crystal & space group & system & functional & result \\
\hline
Al$_{2}$CuW & P4/mmm & - & PBEsol & incompressibility 170 GPa \\
GaIn$_{3}$Se$_{3}$S & Cm & +1% uniaxial strain along [001] & HSE06+D3(BJ) & theoretical bandgap energy 1.3 eV \\